AuSc3O6 (P-1); r2SCAN+rVV10; compression modulus 186 GPa
Cu5In (P-62m); r2SCAN; compression modulus 135 GPa
CrNi5 (Cmmm); r2SCAN+rVV10; compression modulus 207 GPa
Zr4Ir2N (Fd-3m); r2SCAN; compression modulus 196 GPa
Ti3Ta2C4 (P-3m1); r2SCAN; compression modulus 260 GPa
CdZn7Se8 (F-43m); r2SCAN; compression modulus 63 GPa
indium manganite (P6_3cm); r2SCAN; compression modulus 187 GPa
Ca5TeS4 (I4/mmm); r2SCAN; compression modulus 54 GPa